Computed values

| crystal | space group | theory | result |
|---|---|---|---|
| Rh3Pr2Ge | R-3m, rhombohedral | r2SCAN+rVV10 | spin polarisation of the current, negative for the minority spin 0.0 %; root-mean-square Fermi velocity 5.35 10⁵ m/s; lowest plasma frequency of any direction 3.96 eV; resistivity times mean free path 13.2 10⁻¹⁶ Ω m²; resistivity times mean free path, along the best axis 9.3 10⁻¹⁶ Ω m²; resistivity times mean free path, along the worst axis 16.6 10⁻¹⁶ Ω m² |
| IrBa | P63/mmc, hexagonal | GGA-PBEsol | spin polarisation of the current, negative for the minority spin 0.0 %; difference between the highest and the lowest plasma frequency 6.29 eV |
| A15 Zr3Sn | Pm-3n | r2SCAN meta-GGA | spin polarisation of the current, negative for the minority spin 21 %; lowest plasma frequency of any direction 3.61 eV; highest plasma frequency of any direction 3.61 eV; resistivity times mean free path 13.3 10⁻¹⁶ Ω m²; resistivity times mean free path, along the best axis 13.3 10⁻¹⁶ Ω m²; resistivity times mean free path, along the worst axis 13.3 10⁻¹⁶ Ω m² |
| BiAuCa | F-43m, cubic | r2SCAN meta-GGA | spin polarisation of the current, negative for the minority spin 0.0 %; lowest plasma frequency of any direction 1.76 eV; highest plasma frequency of any direction 1.76 eV; resistivity times mean free path 93.4 10⁻¹⁶ Ω m²; resistivity times mean free path, along the best axis 93.4 10⁻¹⁶ Ω m²; resistivity times mean free path, along the worst axis 93.4 10⁻¹⁶ Ω m² |
| PtMgLa | P-62m, hexagonal | r2SCAN meta-GGA | spin polarisation of the current, negative for the minority spin 0.0 %; lowest plasma frequency of any direction 2.81 eV; highest plasma frequency of any direction 3.89 eV; resistivity times mean free path 17.8 10⁻¹⁶ Ω m²; resistivity times mean free path, along the best axis 12.2 10⁻¹⁶ Ω m²; resistivity times mean free path, along the worst axis 23.2 10⁻¹⁶ Ω m² |
| Zn2La2I | R-3m, rhombohedral | r2SCAN meta-GGA | spin polarisation of the current, negative for the minority spin 0.0 %; lowest plasma frequency of any direction 0.46 eV; highest plasma frequency of any direction 1.07 eV; resistivity times mean free path 126.3 10⁻¹⁶ Ω m²; resistivity times mean free path, along the best axis 95.2 10⁻¹⁶ Ω m²; resistivity times mean free path, along the worst axis 364.5 10⁻¹⁶ Ω m² |
| BeIrCoTi | F-43m, cubic | r2SCAN meta-GGA | spin polarisation of the current, negative for the minority spin 0.0 % |
| Bi2CuAc | P4/nmm, tetragonal | GGA-PBEsol | spin polarisation of the current, negative for the minority spin 0.0 %; ratio of the middle to the lowest plasma frequency 2.7 |